We ran PW91+U on LaHF (F-43m, cubic) (12 GPa) and found that its density of states within about 0.2 eV of the Fermi level is 0.412 states/eV per atom and its mean Fermi velocity is 4.430 10⁵ m/s.

We ran revTPSS on VMoO5 (vanadyl molybdate) (I4mm, tetragonal) and found that its density of states within about 0.2 eV of the Fermi level is 0.297 states/eV per atom.